compound  space group  method  avg. Fermi velocity vF [10⁵ m/s]
B2 IrAl  Pm-3m, No. 221  DFT (PBEsol)  4.173